Relaxed structures from a DFT study of As substituting for Si at the Σ3 (112)[1-10] symmetric tilt grain boundary in diamond-cubic Si

They can include metastable forms and reference structures, such as a clean host or a free molecule. Learned potentials proposed many of the starting structures, and made any amorphous part.

A periodic cell (AsSi223, charge +1), relaxed in r2SCAN:
224
Lattice="11.549 9.4297 0 -3.8497 9.4297 0 0 0 31.8957" pbc="T T T"
Si -2.779 10.248 0.079
Si 0.859 10.244 0.076
Si 4.92 10.249 0.077
Si 8.559 10.244 0.076
Si 2.887 11.463 0.435
Si 10.587 11.463 0.436
Si -0.958 11.7 0.487
Si 6.741 11.7 0.488
Si 0.893 6.318 1.677
Si 4.88 6.321 1.668
Si -2.187 8.614 1.714
Si 0.268 8.617 1.722
Si 5.513 8.615 1.711
Si 7.967 8.616 1.722
Si 4.745 15.748 1.675
Si 8.73 15.749 1.669
Si -0.966 2.991 2.662
Si 2.887 3.177 2.684
Si 2.892 5.575 2.726
Si 2.885 12.42 2.662
Si 6.742 12.609 2.683
Si 6.74 15.008 2.729
Si -0.966 5.371 2.77
Si 2.882 14.8 2.766
Si 0.986 2.333 3.803
Si 0.935 11.765 3.814
Si 4.84 11.766 3.801
Si 8.635 11.764 3.818
Si -2.81 9.407 3.856
Si 0.873 9.407 3.881
Si 4.89 9.411 3.852
Si 8.582 9.408 3.877
Si 2.896 8.641 4.892
Si 6.745 18.065 4.901
Si -0.973 6.221 4.984
Si 6.751 6.232 4.981
Si 2.871 6.285 4.969
Si 6.744 15.709 4.97
Si -0.981 8.591 5.077
Si 6.721 8.599 5.07
Si 0.96 3.114 6.013
Si 4.804 5.445 6.034
Si 0.956 12.518 6.043
Si 4.821 12.544 6.012
Si 8.658 12.54 6.035
Si 0.962 5.464 6.083
Si 4.829 14.896 6.082
Si 8.65 14.895 6.101
Si -0.955 2.34 7.128
Si -0.983 11.749 7.131
Si 2.907 11.768 7.125
Si 6.726 11.756 7.136
Si 2.891 9.402 7.159
Si 10.611 9.409 7.165
Si -0.989 9.389 7.279
Si 6.734 9.392 7.272
As 4.805 6.243 8.328
Si 0.954 6.265 8.296
Si 0.977 8.613 8.3
Si 8.693 8.615 8.3
Si 4.832 15.697 8.296
Si 8.655 15.676 8.327
Si -2.913 8.596 8.397
Si 4.791 8.658 8.401
Si -0.948 3.126 9.334
Si 2.874 3.103 9.337
Si 2.895 12.537 9.335
Si 6.726 12.551 9.339
Si -0.957 5.492 9.452
Si 2.823 5.467 9.486
Si 2.95 14.905 9.476
Si 6.729 14.915 9.462
Si 0.954 2.273 10.418
Si 0.962 11.738 10.376
Si 4.815 11.703 10.411
Si 8.666 11.743 10.367
Si 0.973 9.396 10.508
Si 8.683 9.402 10.507
Si -2.897 9.368 10.659
Si 4.8 9.365 10.682
Si -0.933 6.3 11.692
Si 2.859 6.306 11.715
Si 6.762 6.308 11.708
Si 6.706 15.729 11.698
Si -0.89 8.664 11.764
Si 2.808 8.668 11.792
Si 6.822 8.671 11.765
Si 10.517 8.664 11.787
Si 0.961 12.623 12.501
Si 8.662 12.627 12.494
Si 0.96 3.005 12.602
Si 4.81 12.429 12.602
Si 0.955 5.363 12.736
Si 4.812 5.51 12.725
Si 4.814 14.79 12.732
Si 8.662 14.945 12.717
Si 2.961 2.433 13.724
Si 2.808 11.861 13.726
Si 6.815 11.865 13.72
Si 10.506 11.864 13.723
Si -0.277 9.573 13.926
Si 2.188 9.575 13.94
Si 7.428 9.577 13.93
Si 9.893 9.575 13.934
Si 0.962 5.286 15.075
Si 4.81 5.437 15.074
Si 4.807 14.714 15.073
Si 8.66 14.868 15.066
Si -1.01 4.037 15.475
Si 2.93 4.034 15.479
Si 2.839 13.464 15.478
Si 6.78 13.466 15.475
Si -0.863 8.616 16.038
Si 2.777 8.612 16.042
Si 6.838 8.616 16.038
Si 10.477 8.613 16.038
Si 0.956 7.162 16.448
Si 8.656 7.161 16.445
Si -2.89 7.397 16.395
Si 4.81 7.399 16.397
Si -1.032 3.112 17.626
Si 2.952 3.112 17.633
Si 2.818 12.541 17.629
Si 6.801 12.543 17.63
Si -0.27 10.246 17.681
Si 2.183 10.248 17.673
Si 7.43 10.247 17.681
Si 9.883 10.248 17.671
Si 0.957 6.251 18.644
Si 4.812 6.438 18.623
Si 4.807 15.681 18.642
Si 8.662 15.868 18.622
Si 0.958 3.853 18.687
Si 4.812 4.058 18.727
Si 4.808 13.283 18.687
Si 8.662 13.488 18.725
Si -0.938 7.098 19.775
Si 2.858 7.097 19.762
Si 6.762 7.098 19.775
Si -0.882 9.453 19.837
Si 2.808 9.452 19.815
Si 6.818 9.454 19.836
Si 10.507 9.452 19.813
Si 6.708 16.527 19.761
Si 0.952 0.796 20.855
Si 0.957 3.153 20.929
Si 4.802 10.226 20.855
Si 0.965 12.638 20.942
Si 4.807 12.582 20.929
Si 8.664 12.638 20.94
Si 0.975 10.268 21.031
Si 8.675 10.268 21.03
Si 2.877 3.96 22.038
Si -0.96 6.317 21.991
Si 2.881 6.311 21.972
Si 6.74 6.317 21.991
Si 6.727 13.39 22.038
Si 6.731 15.741 21.971
Si -0.955 3.963 22.051
Si 2.895 13.393 22.051
Si 0.971 7.108 23.084
Si 4.801 7.091 23.077
Si 8.67 7.108 23.084
Si -2.909 9.451 23.12
Si 4.79 9.451 23.12
Si 8.65 16.521 23.077
Si 0.981 9.467 23.232
Si 8.68 9.467 23.232
Si -0.987 10.253 24.242
Si 6.712 10.253 24.241
Si -0.958 3.184 24.28
Si 2.879 3.172 24.259
Si 2.908 10.265 24.341
Si 10.607 10.265 24.341
Si 2.891 12.614 24.28
Si 6.729 12.602 24.259
Si 0.975 6.308 25.288
Si 4.795 6.303 25.284
Si 4.825 15.738 25.288
Si 8.644 15.733 25.285
Si 0.97 3.943 25.401
Si 4.8 3.936 25.391
Si 4.82 13.373 25.401
Si 8.65 13.366 25.391
Si -0.967 7.12 26.309
Si 6.733 7.12 26.309
Si 2.887 7.16 26.358
Si -0.981 9.462 26.45
Si 6.719 9.462 26.45
Si 6.737 16.59 26.358
Si 2.895 9.491 26.604
Si 10.595 9.492 26.605
Si 0.993 3.134 27.64
Si 0.928 12.562 27.634
Si 4.843 12.564 27.64
Si 8.628 12.563 27.635
Si -2.819 10.2 27.725
Si 0.885 10.199 27.7
Si 4.88 10.201 27.724
Si 8.585 10.199 27.7
Si -0.964 6.235 28.438
Si 6.735 6.235 28.438
Si 2.887 6.425 28.543
Si 6.737 15.855 28.543
Si -0.964 3.916 28.656
Si 2.887 4.066 28.677
Si 2.885 13.345 28.655
Si 6.737 13.495 28.678
Si -2.811 6.998 29.664
Si 0.885 6.998 29.663
Si 4.888 6.999 29.664
Si 4.734 16.427 29.663
Si -2.193 9.286 29.869
Si 0.271 9.286 29.86
Si 5.507 9.286 29.868
Si 7.97 9.286 29.86
Si -0.962 3.995 31.006
Si 2.887 4.149 31.014
Si 2.887 13.424 31.005
Si 6.737 13.578 31.015
Si 0.917 5.396 31.417
Si 4.858 5.394 31.414
Si 4.765 14.824 31.417
Si 8.708 14.824 31.415

A periodic cell (AsSi223, charge +1), relaxed in r2SCAN:
224
Lattice="11.549 9.4297 0 -3.8497 9.4297 0 0 0 31.8957" pbc="T T T"
Si -2.779 10.246 0.079
Si 0.858 10.243 0.076
Si 4.92 10.248 0.076
Si 8.558 10.244 0.077
Si 2.887 11.461 0.434
Si 10.587 11.462 0.437
Si -0.959 11.699 0.488
Si 6.741 11.699 0.487
Si 0.893 6.316 1.674
Si 4.879 6.317 1.667
Si -2.187 8.613 1.715
Si 0.268 8.614 1.723
Si 5.512 8.611 1.707
Si 7.966 8.614 1.723
Si 4.745 15.747 1.672
Si 8.731 15.748 1.669
Si -0.965 2.991 2.663
Si 2.887 3.177 2.684
Si 2.888 5.575 2.724
Si 2.883 12.42 2.659
Si 6.741 12.61 2.682
Si 6.74 15.009 2.728
Si -0.966 5.371 2.77
Si 2.885 14.8 2.763
Si 0.987 2.334 3.805
Si 4.888 9.414 3.846
Si 0.935 11.766 3.817
Si 4.838 11.768 3.798
Si 8.633 11.765 3.818
Si -2.81 9.409 3.857
Si 0.87 9.41 3.883
Si 8.582 9.41 3.88
Si 2.898 8.625 4.88
Si 6.745 18.064 4.901
Si -0.971 6.219 4.984
Si 6.739 6.214 4.979
Si 2.881 6.27 4.968
Si 6.743 15.707 4.97
Si -0.983 8.589 5.078
Si 6.714 8.581 5.055
Si 0.963 3.117 6.015
Si 0.951 12.537 6.038
Si 8.661 12.541 6.035
Si 4.817 12.552 6.006
Si 0.965 5.468 6.084
Si 4.802 5.47 6.082
Si 4.825 14.903 6.083
Si 8.649 14.898 6.102
Si -0.953 2.342 7.13
Si 2.848 9.429 7.133
Si -0.978 11.755 7.136
Si 2.904 11.79 7.13
Si 6.721 11.773 7.138
Si 6.769 9.411 7.24
Si 10.609 9.412 7.164
Si -0.988 9.396 7.276
Si 4.804 6.187 8.332
Si 0.96 6.252 8.305
Si 0.97 8.6 8.309
Si 8.697 8.601 8.308
Si 4.825 15.683 8.305
Si 8.657 15.677 8.329
Si -2.912 8.596 8.398
As 4.789 8.6 8.391
Si -0.945 3.13 9.336
Si 2.871 3.122 9.338
Si 2.89 12.561 9.34
Si 6.731 12.559 9.343
Si -0.957 5.496 9.451
Si 2.86 5.492 9.467
Si 2.913 14.933 9.457
Si 6.732 14.924 9.46
Si 0.959 2.276 10.417
Si 0.958 11.746 10.371
Si 4.811 11.728 10.41
Si 8.669 11.747 10.369
Si 0.972 9.405 10.508
Si 8.684 9.406 10.508
Si -2.896 9.372 10.66
Si 4.803 9.408 10.722
Si -0.931 6.299 11.692
Si 2.855 6.293 11.707
Si 6.766 6.295 11.701
Si 6.706 15.729 11.699
Si -0.89 8.663 11.763
Si 2.799 8.655 11.789
Si 6.831 8.659 11.765
Si 10.519 8.663 11.788
Si 0.96 12.627 12.499
Si 8.663 12.63 12.496
Si 0.961 3.007 12.602
Si 4.81 12.433 12.61
Si 0.956 5.367 12.742
Si 4.811 5.516 12.724
Si 4.814 14.796 12.739
Si 8.663 14.948 12.718
Si 2.962 2.435 13.723
Si 2.806 11.865 13.726
Si 6.817 11.867 13.722
Si 10.507 11.865 13.724
Si -0.275 9.574 13.924
Si 2.192 9.578 13.939
Si 7.426 9.579 13.931
Si 9.892 9.576 13.933
Si 0.96 5.284 15.079
Si 4.81 5.436 15.073
Si 4.809 14.713 15.077
Si 8.66 14.868 15.068
Si -1.011 4.036 15.478
Si 2.93 4.035 15.48
Si 2.839 13.465 15.479
Si 6.782 13.466 15.479
Si -0.861 8.616 16.037
Si 2.778 8.611 16.041
Si 6.837 8.614 16.039
Si 10.477 8.613 16.038
Si 0.956 7.161 16.449
Si 8.656 7.161 16.447
Si -2.89 7.398 16.395
Si 4.81 7.397 16.398
Si -1.032 3.111 17.628
Si 2.952 3.112 17.633
Si 2.818 12.54 17.63
Si 6.802 12.542 17.632
Si -0.27 10.246 17.681
Si 2.183 10.247 17.672
Si 7.431 10.246 17.681
Si 9.884 10.247 17.672
Si 0.957 6.251 18.645
Si 4.813 6.437 18.624
Si 4.807 15.68 18.644
Si 8.662 15.868 18.622
Si 0.958 3.853 18.687
Si 4.812 4.057 18.727
Si 4.808 13.282 18.687
Si 8.662 13.488 18.726
Si -0.938 7.098 19.775
Si 2.859 7.096 19.762
Si 6.762 7.097 19.775
Si -0.881 9.453 19.837
Si 2.808 9.451 19.814
Si 6.818 9.453 19.837
Si 10.508 9.451 19.814
Si 6.709 16.526 19.761
Si 0.953 0.795 20.855
Si 0.958 3.152 20.929
Si 4.803 10.225 20.855
Si 0.965 12.637 20.942
Si 4.807 12.582 20.929
Si 8.664 12.637 20.941
Si 0.976 10.267 21.031
Si 8.675 10.268 21.031
Si 2.877 3.959 22.038
Si -0.96 6.316 21.991
Si 2.882 6.31 21.972
Si 6.74 6.316 21.991
Si 6.727 13.389 22.038
Si 6.731 15.74 21.971
Si -0.954 3.962 22.052
Si 2.896 13.392 22.052
Si 0.971 7.107 23.084
Si 4.801 7.09 23.077
Si 8.671 7.107 23.084
Si -2.909 9.45 23.12
Si 4.79 9.45 23.12
Si 8.651 16.52 23.077
Si 0.981 9.466 23.232
Si 8.68 9.466 23.232
Si -0.987 10.252 24.242
Si 6.713 10.252 24.241
Si -0.958 3.183 24.28
Si 2.879 3.171 24.259
Si 2.908 10.264 24.341
Si 10.608 10.264 24.341
Si 2.892 12.613 24.28
Si 6.729 12.601 24.259
Si 0.975 6.307 25.287
Si 4.795 6.302 25.284
Si 4.825 15.737 25.287
Si 8.645 15.732 25.284
Si 0.97 3.942 25.401
Si 4.8 3.935 25.391
Si 4.82 13.372 25.401
Si 8.65 13.365 25.391
Si -0.967 7.119 26.309
Si 6.733 7.119 26.309
Si 2.887 7.159 26.358
Si -0.981 9.46 26.45
Si 6.719 9.46 26.45
Si 6.737 16.589 26.358
Si 2.895 9.49 26.604
Si 10.595 9.49 26.605
Si 0.993 3.133 27.64
Si 0.928 12.561 27.634
Si 4.843 12.563 27.64
Si 8.628 12.562 27.634
Si -2.819 10.199 27.725
Si 0.885 10.198 27.7
Si 4.88 10.2 27.724
Si 8.585 10.198 27.7
Si -0.964 6.234 28.437
Si 6.735 6.234 28.436
Si 2.887 6.424 28.542
Si 6.737 15.854 28.542
Si -0.965 3.914 28.656
Si 2.887 4.064 28.677
Si 2.885 13.344 28.654
Si 6.737 13.494 28.677
Si -2.811 6.997 29.664
Si 0.885 6.996 29.662
Si 4.888 6.997 29.663
Si 4.735 16.426 29.661
Si -2.193 9.284 29.869
Si 0.27 9.284 29.86
Si 5.507 9.284 29.867
Si 7.97 9.284 29.861
Si -0.963 3.993 31.006
Si 2.887 4.147 31.014
Si 2.887 13.424 31.004
Si 6.738 13.578 31.013
Si 0.916 5.394 31.416
Si 4.858 5.393 31.413
Si 4.766 14.824 31.415
Si 8.709 14.823 31.415

A periodic cell (AsSi223, charge +1), relaxed in r2SCAN:
224
Lattice="11.549 9.4297 0 -3.8497 9.4297 0 0 0 31.8957" pbc="T T T"
Si -2.779 10.249 0.083
Si 0.859 10.244 0.08
Si 4.92 10.248 0.082
Si 8.559 10.245 0.079
Si 2.887 11.462 0.439
Si 10.587 11.463 0.44
Si -0.958 11.7 0.492
Si 6.741 11.699 0.491
Si 0.895 6.318 1.677
Si 4.88 6.319 1.671
Si -2.186 8.613 1.716
Si 0.268 8.615 1.725
Si 5.513 8.613 1.715
Si 7.967 8.615 1.724
Si 4.744 15.748 1.676
Si 8.73 15.749 1.671
Si -0.966 2.992 2.667
Si 2.891 3.179 2.689
Si 2.89 5.578 2.73
Si 2.884 12.422 2.665
Si 6.74 12.61 2.687
Si 6.739 15.008 2.729
Si -0.965 5.372 2.771
Si 2.885 14.802 2.769
Si 0.989 2.334 3.805
Si 0.937 11.763 3.822
Si 4.838 11.763 3.803
Si 8.634 11.763 3.82
Si -2.809 9.409 3.858
Si 0.877 9.407 3.882
Si 4.889 9.409 3.857
Si 8.578 9.407 3.88
Si 2.895 8.634 4.897
Si 6.745 18.065 4.898
Si -0.967 6.222 4.985
Si 6.731 6.222 4.984
Si 2.889 6.278 4.973
Si 6.741 15.709 4.971
Si -0.979 8.591 5.076
Si 6.721 8.591 5.072
Si 0.966 3.119 6.014
Si 0.956 12.544 6.039
Si 8.658 12.544 6.037
Si 4.815 12.55 6.013
Si 0.97 5.471 6.082
Si 4.802 5.47 6.097
Si 4.821 14.901 6.078
Si 8.651 14.898 6.096
Si -0.952 2.34 7.122
Si -0.975 11.752 7.13
Si 2.9 11.766 7.119
Si 6.723 11.75 7.126
Si 2.904 9.406 7.163
Si 10.609 9.409 7.163
Si -0.985 9.393 7.278
Si 6.718 9.391 7.274
Si 4.801 6.246 8.327
Si 0.967 6.257 8.303
Si 0.983 8.606 8.287
Si 8.686 8.609 8.284
Si 4.819 15.69 8.297
Si 8.66 15.677 8.325
Si -2.911 8.596 8.392
Si 4.789 8.598 8.382
Si -0.942 3.129 9.328
Si 2.865 3.122 9.332
Si 2.887 12.563 9.328
Si 6.737 12.559 9.331
Si -0.952 5.496 9.441
Si 2.9 14.929 9.432
Si 6.726 14.922 9.442
Si 2.873 5.487 9.451
Si 0.958 2.268 10.412
Si 0.957 11.734 10.353
Si 4.811 11.676 10.355
Si 8.671 11.735 10.353
Si 0.975 9.394 10.494
Si 8.681 9.393 10.493
Si 4.801 9.348 10.658
Si -2.897 9.365 10.658
Si -0.925 6.301 11.683
Si 2.849 6.295 11.69
Si 6.752 6.291 11.676
Si 6.821 8.661 11.749
Si 6.719 15.725 11.682
Si -0.885 8.665 11.757
Si 2.81 8.658 11.774
Si 10.51 8.664 11.783
Si 0.942 12.637 12.471
Si 8.681 12.639 12.47
Si 0.961 3.007 12.594
As 4.809 12.435 12.59
Si 0.959 5.367 12.738
Si 4.803 5.521 12.717
Si 8.671 14.953 12.714
Si 4.811 14.851 12.752
Si 2.963 2.435 13.724
Si 2.748 11.864 13.749
Si 6.872 11.868 13.746
Si 10.508 11.866 13.725
Si -0.268 9.575 13.92
Si 2.201 9.552 13.929
Si 7.414 9.555 13.92
Si 9.884 9.578 13.93
Si 0.96 5.286 15.073
Si 4.802 5.439 15.066
Si 4.809 14.712 15.087
Si 8.667 14.872 15.063
Si -1.009 4.036 15.479
Si 2.928 4.033 15.48
Si 2.835 13.475 15.488
Si 6.785 13.476 15.489
Si -0.857 8.619 16.034
Si 2.779 8.61 16.043
Si 6.831 8.616 16.04
Si 10.476 8.618 16.036
Si 0.956 7.159 16.448
Si -2.889 7.402 16.393
Si 4.808 7.393 16.402
Si 8.656 7.168 16.451
Si -1.032 3.112 17.629
Si 2.951 3.111 17.634
Si 2.818 12.536 17.635
Si 6.801 12.539 17.638
Si -0.271 10.245 17.682
Si 2.182 10.244 17.674
Si 7.432 10.244 17.683
Si 9.884 10.248 17.674
Si 0.957 6.251 18.645
Si 4.812 6.436 18.627
Si 4.807 15.681 18.646
Si 8.663 15.87 18.621
Si 0.958 3.853 18.689
Si 4.81 4.057 18.73
Si 4.808 13.282 18.691
Si 8.663 13.489 18.728
Si -0.938 7.098 19.777
Si 2.857 7.096 19.765
Si 6.761 7.097 19.778
Si -0.882 9.453 19.838
Si 2.808 9.451 19.817
Si 6.817 9.453 19.84
Si 10.508 9.452 19.816
Si 6.71 16.527 19.763
Si 0.953 0.796 20.858
Si 0.957 3.153 20.931
Si 4.802 10.225 20.858
Si 0.965 12.636 20.945
Si 4.807 12.582 20.933
Si 8.664 12.638 20.943
Si 0.975 10.266 21.034
Si 8.675 10.268 21.033
Si 2.877 3.959 22.04
Si -0.96 6.317 21.993
Si 2.881 6.311 21.975
Si 6.74 6.317 21.994
Si 6.727 13.389 22.041
Si 6.731 15.741 21.973
Si -0.954 3.963 22.054
Si 2.895 13.392 22.055
Si 0.971 7.107 23.087
Si 4.801 7.091 23.08
Si 8.671 7.107 23.087
Si -2.909 9.451 23.122
Si 4.79 9.451 23.123
Si 8.65 16.52 23.079
Si 0.981 9.466 23.235
Si 8.68 9.467 23.235
Si -0.987 10.252 24.244
Si 6.712 10.252 24.244
Si -0.958 3.184 24.282
Si 2.879 3.171 24.261
Si 2.908 10.264 24.344
Si 10.608 10.264 24.344
Si 2.892 12.613 24.283
Si 6.729 12.601 24.262
Si 0.975 6.307 25.29
Si 4.795 6.302 25.287
Si 4.825 15.737 25.29
Si 8.644 15.732 25.286
Si 0.97 3.943 25.403
Si 4.8 3.935 25.394
Si 4.82 13.373 25.404
Si 8.65 13.365 25.394
Si -0.967 7.119 26.311
Si 6.733 7.119 26.311
Si 2.887 7.16 26.36
Si 6.737 16.589 26.36
Si -0.981 9.461 26.452
Si 6.719 9.461 26.452
Si 2.895 9.491 26.608
Si 10.595 9.491 26.608
Si 0.993 3.133 27.643
Si 0.929 12.562 27.637
Si 4.843 12.563 27.643
Si 8.628 12.562 27.637
Si -2.819 10.2 27.728
Si 0.885 10.198 27.703
Si 4.881 10.2 27.728
Si 8.584 10.198 27.703
Si -0.964 6.234 28.439
Si 6.735 6.234 28.439
Si 2.887 6.424 28.545
Si 6.737 15.854 28.545
Si -0.965 3.915 28.658
Si 2.887 4.065 28.68
Si 2.885 13.345 28.658
Si 6.737 13.495 28.68
Si -2.81 6.998 29.666
Si 0.885 6.997 29.664
Si 4.889 6.998 29.665
Si 4.734 16.427 29.664
Si -2.193 9.286 29.873
Si 0.271 9.286 29.864
Si 5.507 9.285 29.872
Si 7.971 9.286 29.863
Si -0.962 3.994 31.009
Si 2.888 4.148 31.017
Si 2.887 13.424 31.008
Si 6.738 13.578 31.017
Si 0.916 5.395 31.419
Si 4.859 5.394 31.417
Si 4.766 14.825 31.418
Si 8.708 14.824 31.417

A periodic cell (AsSi223, charge +1), relaxed in r2SCAN:
224
Lattice="11.549 9.4297 0 -3.8497 9.4297 0 0 0 31.8957" pbc="T T T"
Si -2.779 10.248 0.083
Si 0.859 10.245 0.08
Si 4.92 10.248 0.082
Si 8.559 10.245 0.08
Si 2.888 11.463 0.439
Si 10.587 11.463 0.44
Si -0.959 11.7 0.491
Si 6.741 11.7 0.491
Si 0.895 6.318 1.676
Si 4.88 6.319 1.672
Si -2.187 8.614 1.717
Si 0.268 8.615 1.725
Si 5.513 8.614 1.715
Si 7.967 8.615 1.724
Si 4.745 15.748 1.676
Si 8.73 15.749 1.674
Si -0.965 2.992 2.666
Si 2.89 3.179 2.687
Si 2.889 5.577 2.73
Si 2.885 12.422 2.665
Si 6.74 12.609 2.687
Si 6.738 15.007 2.731
Si -0.964 5.372 2.772
Si 2.885 14.802 2.769
Si 0.989 2.335 3.807
Si 0.936 11.762 3.817
Si 4.838 11.764 3.805
Si 8.635 11.763 3.819
Si -2.809 9.409 3.86
Si 0.878 9.407 3.881
Si 4.89 9.409 3.858
Si 8.578 9.407 3.881
Si 2.895 8.635 4.897
Si 6.744 18.064 4.9
Si -0.967 6.222 4.988
Si 6.733 6.222 4.984
Si 2.889 6.279 4.972
Si 6.74 15.708 4.974
Si -0.977 8.591 5.076
Si 6.722 8.592 5.074
Si 0.965 3.119 6.018
Si 0.957 12.541 6.034
Si 4.817 12.548 6.015
Si 8.657 12.542 6.035
Si 0.972 5.471 6.085
Si 4.802 5.466 6.09
Si 4.82 14.899 6.082
Si 8.651 14.896 6.097
Si -0.954 2.339 7.123
Si -0.973 11.75 7.127
Si 2.897 11.768 7.118
Si 6.727 11.753 7.129
Si 2.906 9.408 7.163
Si 10.607 9.408 7.165
Si -0.985 9.391 7.278
Si 6.718 9.394 7.275
Si 0.962 6.261 8.309
Si 4.806 6.25 8.316
Si 0.985 8.613 8.291
Si 8.684 8.609 8.289
Si 4.825 15.69 8.304
Si 8.655 15.675 8.325
Si -2.912 8.594 8.388
Si 4.79 8.598 8.383
Si -0.952 3.123 9.331
Si 2.864 3.113 9.333
Si 2.91 12.551 9.327
Si 6.725 12.55 9.332
Si -0.957 5.491 9.442
Si 2.882 5.477 9.432
Si 2.894 14.916 9.421
Si 6.729 14.915 9.451
Si 0.967 11.745 10.347
Si 0.954 2.266 10.408
Si 4.816 11.7 10.408
Si 8.661 11.737 10.364
Si 0.976 9.394 10.505
Si 8.68 9.391 10.499
Si 4.804 9.367 10.646
Si -2.901 9.364 10.652
Si -0.934 6.301 11.681
Si 2.803 6.31 11.661
Si 6.821 6.312 11.652
Si 6.707 15.73 11.687
Si -0.891 8.665 11.755
Si 2.827 8.675 11.787
Si 6.806 8.677 11.763
Si 10.515 8.662 11.783
Si 0.961 12.563 12.505
Si 8.662 12.626 12.488
Si 0.949 3 12.59
Si 4.821 12.43 12.592
Si 0.947 5.356 12.745
As 4.813 5.51 12.714
Si 4.824 14.786 12.745
Si 8.662 14.944 12.716
Si 2.941 2.431 13.727
Si 2.829 11.862 13.729
Si 6.819 11.866 13.722
Si 10.502 11.863 13.724
Si -0.279 9.571 13.919
Si 2.186 9.576 13.932
Si 7.431 9.577 13.924
Si 9.894 9.572 13.929
Si 0.95 5.292 15.08
Si 4.809 5.409 15.132
Si 4.818 14.722 15.08
Si 8.66 14.871 15.065
Si -1.016 4.034 15.477
Si 2.909 4.027 15.483
Si 2.861 13.458 15.482
Si 6.785 13.464 15.479
Si -0.866 8.622 16.036
Si 2.77 8.62 16.038
Si 6.847 8.623 16.034
Si 10.478 8.617 16.037
Si -2.892 7.398 16.396
Si 4.811 7.42 16.386
Si 0.952 7.167 16.45
Si 8.659 7.166 16.453
Si -1.034 3.112 17.629
Si 2.952 3.111 17.64
Si 2.819 12.54 17.637
Si 6.803 12.545 17.633
Si -0.27 10.245 17.684
Si 2.183 10.249 17.677
Si 7.43 10.249 17.684
Si 9.884 10.248 17.673
Si 0.955 6.255 18.645
Si 4.813 6.438 18.616
Si 4.809 15.683 18.647
Si 8.662 15.87 18.623
Si 0.955 3.856 18.689
Si 4.812 4.059 18.73
Si 4.812 13.286 18.691
Si 8.662 13.49 18.729
Si -0.94 7.099 19.778
Si 2.858 7.098 19.759
Si 6.762 7.1 19.773
Si -0.883 9.454 19.84
Si 2.81 9.453 19.818
Si 6.818 9.455 19.839
Si 10.507 9.453 19.816
Si 6.71 16.529 19.765
Si 0.952 0.798 20.858
Si 0.957 3.154 20.931
Si 4.803 10.227 20.859
Si 0.965 12.639 20.946
Si 4.807 12.583 20.932
Si 8.664 12.639 20.944
Si 0.975 10.268 21.034
Si 8.675 10.269 21.034
Si 2.876 3.961 22.04
Si -0.96 6.318 21.994
Si 2.884 6.312 21.971
Si 6.738 6.319 21.991
Si 6.727 13.391 22.041
Si 6.732 15.742 21.974
Si -0.955 3.964 22.054
Si 2.896 13.394 22.055
Si 0.972 7.109 23.085
Si 4.801 7.092 23.079
Si 8.67 7.109 23.085
Si -2.909 9.452 23.123
Si 4.79 9.452 23.124
Si 8.65 16.522 23.08
Si 0.981 9.468 23.235
Si 8.68 9.468 23.235
Si -0.987 10.253 24.244
Si 6.712 10.253 24.245
Si -0.958 3.185 24.282
Si 2.879 3.173 24.262
Si 2.908 10.266 24.344
Si 10.608 10.265 24.344
Si 2.892 12.615 24.283
Si 6.729 12.603 24.262
Si 0.977 6.309 25.289
Si 4.795 6.304 25.287
Si 4.825 15.739 25.289
Si 8.645 15.733 25.287
Si 0.971 3.944 25.404
Si 4.8 3.937 25.394
Si 4.82 13.374 25.404
Si 8.65 13.367 25.394
Si -0.966 7.12 26.311
Si 6.733 7.12 26.311
Si 2.888 7.161 26.36
Si 6.737 16.591 26.36
Si -0.981 9.462 26.452
Si 6.719 9.462 26.453
Si 2.895 9.492 26.608
Si 10.595 9.492 26.608
Si 0.993 3.134 27.643
Si 0.929 12.563 27.637
Si 4.843 12.564 27.643
Si 8.628 12.563 27.637
Si -2.818 10.201 27.728
Si 0.885 10.199 27.703
Si 4.881 10.201 27.728
Si 8.585 10.199 27.703
Si -0.964 6.235 28.439
Si 6.735 6.235 28.439
Si 2.887 6.425 28.545
Si 6.737 15.855 28.544
Si -0.965 3.916 28.658
Si 2.887 4.066 28.68
Si 2.885 13.346 28.658
Si 6.737 13.496 28.68
Si -2.81 6.999 29.666
Si 0.885 6.998 29.664
Si 4.889 6.999 29.666
Si 4.734 16.427 29.664
Si -2.193 9.286 29.873
Si 0.271 9.286 29.864
Si 5.507 9.286 29.872
Si 7.971 9.287 29.864
Si -0.962 3.995 31.009
Si 2.888 4.148 31.017
Si 2.887 13.425 31.008
Si 6.738 13.578 31.017
Si 0.916 5.396 31.418
Si 4.859 5.395 31.417
Si 4.766 14.825 31.418
Si 8.709 14.825 31.418
